DFT results

* ceria (CeO2) (space group Fm-3m), W on Ce's site: DD-RSH-CAM emission width at 300 K (hole capture at charge +1) 0.67 eV
* vapor-phase elimination of atomic Cl from ZrCl4(OH2) to give ZrCl3(OH2): B2GP-PLYP-D3(BJ)//ωB97X-D3(BJ) (remark: not checked against measurements) bond dissociation energy at 0 K 4.81 eV